With PET-MAD, we obtain for the Cu6AuO8(011) surface in Immm, #71 a non-dissociative H2O adsorption energy for structures optimised and evaluated with a machine-learning interatomic potential of -1.06 eV.
With r2SCAN, we obtain for the TaW2Pt(001) surface in P4/nmm, #129 (remark: on (001), next to Pt) a ΔE‡_diss from H2O(g) (r²SCAN) of 0.18 eV, a r2SCAN H2O* dissociation barrier of 0.75 eV, an E_TS(H2O dissociation, r²SCAN) of 0.18 eV and a r2SCAN dissociative adsorption energy of H2O (adjacent fragments) of -0.61 eV.